DFT results

amorphous In-Ga-Zn oxide (In:Ga:Zn = 1:3:6), Ga atom (bonded to 5 O at 1.82 to 2.06 Å), defect-free, quenched sample 4 by r²SCAN with semicore states (remark: such values missed their lab check; a learned potential made the glass) → C_Q (e²qQ/h) of ⁷¹Ga -11.9 MHz
amorphous SiO2 with 4.1 OH per nm², reaction O-H* + HfCl4 → O-HfCl3* + HCl at a full inhibitor layer of trimethoxy(propyl)silane (bound by Si(nPr)(OMe)3 + H* → SiC5H13O2* + CH4O; 2.8 per nm²), 1.45 nm² cell, gas at 10 Pa by transition-state theory on optB88-vdW//r²SCAN+rVV10 (remark: not checked against measurements; an unconfirmed saddle; one patch of a glass that a learned potential made; the separated products may be too high; the slab has a lower form; with estimated vibrations) → common logarithm of the net per-site reaction rate in s⁻¹ at 150 °C, competition from other reactions ignored -4.5, common logarithm of the net per-site reaction rate in s⁻¹ at 250 °C, competition from other reactions ignored -3.6, common logarithm of the net per-site reaction rate in s⁻¹ at 350 °C, competition from other reactions ignored -3.2